Calculated properties

MgNi<sub>6</sub>P<sub>4</sub> (space group P-6m2) by r²SCAN-L → density of electronic states g(E) within roughly 0.4 eV on either side of the Fermi level 0.514 states/eV per atom
Ti<sub>2</sub>Ir<sub>2</sub>Co<sub>2</sub>ZnGa (space group P-4m2), Mo<sub>Ti</sub> defect (site 2 of 2), substitution level 1/8 by PBEsol → density of electronic states g(E) within roughly 0.4 eV on either side of the Fermi level 0.512 states/eV per atom, spin polarisation of the electronic states near the Fermi level 44.53 %, total spin moment per cell 6.096 μB, highest spin moment of any atom 0.904 μB